DFT results

When CaAcPuO₆ (calcium actinium plutonium oxide) (space group #163) is calculated with HSE06 hybrid DFT, the calculated direct band gap is 3.23 eV.

We ran HSE06 hybrid DFT on Cs3Rb3Zn2O5 (space group Cm) and found that its calculated direct band gap is 3.06 eV and its calculated fundamental gap including spin–orbit effects is 2.96 eV.

We ran HSE06 hybrid DFT on K₂AgCaBr₅ (potassium silver calcium bromide) (space group #36) and found that its calculated direct band gap is 4.08 eV and its calculated fundamental gap including spin–orbit effects is 4.06 eV.

We ran HSE06 hybrid DFT on BePbGeO₄ (space group #8) and found that its calculated direct band gap is 5.23 eV, its calculated fundamental gap including spin–orbit effects is 4.75 eV and its calculated E_g^dir (with SOC) is 4.81 eV.

When β-CuNa₂P₂O₇ is calculated with HSE06 hybrid DFT, the calculated direct band gap is 4.33 eV.

When K₃Ba₂TcO₆ (potassium barium technetium oxide) (space group #12) is calculated with HSE06 hybrid DFT, the calculated direct band gap is 1.78 eV.

We ran HSE06 hybrid DFT on Cs₃Sr₂PaO₆ (cesium strontium protactinium oxide) (space group #12) and found that its calculated direct band gap is 4.27 eV, its calculated fundamental gap including spin–orbit effects is 3.97 eV and its calculated E_g^dir (with SOC) is 3.99 eV.

When Np₂ZrS₆ (neptunium zirconium sulfide) (space group #12) is calculated with HSE06 hybrid DFT, the calculated direct band gap is 1.90 eV.

When Ga₂SeS₂ (space group #9) is calculated with HSE06 hybrid DFT, the calculated direct band gap is 2.81 eV and the calculated fundamental gap including spin–orbit effects is 2.80 eV.

When Li₄O₃H₃Cl (space group #11) is calculated with HSE06 hybrid DFT, the calculated direct band gap is 6.51 eV and the calculated fundamental gap including spin–orbit effects is 6.51 eV.

We ran HSE06 hybrid DFT on Sn₂SiS₄ (space group #14) and found that its calculated direct band gap is 2.57 eV, its calculated fundamental gap including spin–orbit effects is 2.48 eV and its calculated E_g^dir (with SOC) is 2.55 eV. In the lab, Sn2SiS4 (P21/c) shows a band gap of 2.0 eV (monoclinic).

We ran HSE06 hybrid DFT on C₁₀H₁₈O₄ (space group #2) and found that its calculated direct band gap is 6.74 eV and its calculated fundamental gap including spin–orbit effects is 6.68 eV.

When EuInI3 (space group Cmcm) is calculated with HSE06 hybrid DFT, the calculated direct band gap is 2.82 eV and the calculated fundamental gap including spin–orbit effects is 2.52 eV.

When C₆H₄F₂ (space group #14) is calculated with HSE06 hybrid DFT, the calculated direct band gap is 5.13 eV and the calculated fundamental gap including spin–orbit effects is 5.01 eV.

We ran HSE06 hybrid DFT on SrNa₂AsH (space group #123) and found that its calculated direct band gap is 2.11 eV, its calculated fundamental gap including spin–orbit effects is 0.96 eV and its calculated E_g^dir (with SOC) is 2.01 eV.

When KClF4 (space group I4/mcm) is calculated with HSE06 hybrid DFT, the calculated direct band gap is 5.56 eV and the calculated fundamental gap including spin–orbit effects is 5.51 eV.